{"formula": "Cl6IrMn", "sg": "C2, monoclinic", "case": "nanosheet, 1 layer thick", "xc": "PBEsol+DMFT", "largest lasting moment of a d shell in the paramagnet [μB]": 4.570, "largest instantaneous moment of a d shell [μB]": 4.621}
{"formula": "HfO6Ti2", "sg": "P1, triclinic", "case": "neutral point defect Va_O (site 3 of 6), 36 atoms/cell", "xc": "PBEsol+DMFT", "largest lasting moment of a d shell in the paramagnet [μB]": 0.893, "largest instantaneous moment of a d shell [μB]": 1.357}
{"formula": "Al2AsP", "sg": "Pmm2, orthorhombic", "case": "point defect Te_As (site 3 of 3), substitution level 1/6", "xc": "HSE06", "calculated widest gap near the Fermi level [eV]": 1.434, "calculated gap between filled and empty levels [eV]": 0.000}
{"formula": "Co2Ga3Ti3", "sg": "P31m, trigonal", "xc": "PBEsol", "density of states within about 0.4 eV of the Fermi level [states/eV per atom]": 0.591}
{"formula": "chalcopyrite-type ZGP", "case": "point defect Cd_Ge, substitution level 1/8", "xc": "PBEsol", "substitution energy [eV]": 1.53}
{"formula": "CoMo5Nb6", "sg": "Immm, orthorhombic", "xc": "PET-OMat-S (machine-learned potential)", "lowest optical phonon at the zone centre (negative if imaginary) [cm⁻¹]": 125.1}
{"formula": "Mo2O9Zn3", "sg": "P21/m, monoclinic", "case": "point defect P_O (site 5 of 7), substitution level 1/36", "xc": "PBEsol", "calculated gap between filled and empty levels [eV]": 0.538}
{"formula": "HgZnS2", "sg": "Pmc21", "xc": "PBEsol", "bulk modulus [GPa]": 68}